compound, system, method, remark, Al 2p3/2 binding energy shift relative to the substrate peak [eV]
clean (0001)-oriented α-Al2O3 surface, "surface Al atom (bonded to 3 O, and to C of the adsorbate; 0.4 Å above the adsorbate-free surface's top heavy atom) beside intact adsorbed ZrCp(NMe2)3, adsorbate coverage of 0.73 per nm²", PBEsol ΔSCF on r2SCAN+rVV10 geometries, "its lab check passed, but had no case like this; partly dissociated, with a bond stretched by over 18%; at best metastable, as a reacted form is lower", -0.32